Computed values

We ran r2SCAN on bcc W Σ3 (111)[1-10] symmetric tilt grain boundary containing N solute (solute at its minimum-energy site, area per solute 0.70 nm²) and found that its shortest N-W distance from the solute is 2.14 Å, its Bader charge of the N solute is -1.59 e and its Voronoi volume of the N solute is 10.8 Å³.